Crystal	Space group	Case	Functional	Frequency below which heat is carried (50%) [cm-1]	Frequency below which heat is carried (90%) [cm-1]
TiP2S6	Fdd2, #43	calculated at 300 K	r2SCAN	35	104
ErVO4	I41/amd	at 300 K	r2SCAN	65	184
SrLaNiRuO6	Pc, #7	calculated at 300 K	r2SCAN+U	51	171
K2Cu3P4O12F4	P2_1/c, #14	calculated at 300 K	r2SCAN	36	216
Co2(TeO3)F2	Pnma, #62	calculated at 300 K	r2SCAN+U	54	173
Zn3Al2Se6	R3	at 600 K	r2SCAN	35	64
PbVO3Cl	Pnma, #62	calculated at 300 K	r2SCAN+rVV10	234	477
Sm3MnAlS7	P6_3, #173	calculated at 600 K	r2SCAN	36	75